Calculated properties

LAK on r²SCAN geometries predicts that an O atom (bonded to 2 In, 1 Ga and 1 Zn; 3.26 Å from the defect) (the higher in coupling of 2 such) at an O vacancy holding two H (charge +2; as one H on metal and a hydroxyl; the missing O was bonded to 1 Ga and 3 Zn; nearest metals Zn at 1.8 Å, Zn at 1.9 Å, Zn at 2.7 Å, Ga at 3.1 Å and In at 3.4 Å) in InGaZnO4 (amorphous) (remark: such values missed their lab check; a learned potential made the glass) has a ¹⁷O NMR quadrupolar coupling parameter C_Q of 2.63 MHz.